DFT results

crystal, symmetry, case, functional, PBEsol mean lattice thermal conductivity κ_L at 300 K [W/m·K]
sulvanite NbCu3Te4, No. 215, temperature: 300, Boltzmann equation in PBEsol, 5.50